Calculated properties

At the MACE-MPA-0 (machine-learned potential) level, cubic TaTi3 (Fm-3m) shows a ΔHf of 0.08 eV per atom.
According to PET-OMat-S (machine-learned potential), trigonal HgZn2STe2 (P3m1) has a ΔHf of -0.37 eV per atom.
According to PET-OMat-S (machine-learned potential), trigonal SnPt2Se6 (P-3m1) (remark: doubtful: it includes the strain energy of another functional's geometry) has a ΔHf of -0.36 eV per atom.
At the DFT-PBE level, Ba2Ni2Al (Fdd2) shows a ΔHf of -0.10 eV per atom.